{"formula": "Ge3Te4", "sg": "P212121", "xc": "hybrid DFT (HSE06)", "calculated E_g^dir [eV]": 0.70}
{"formula": "(011) GaV5C2 surface", "sg": "Immm", "xc": "DFT (r2SCAN)", "WF [eV]": 3.9}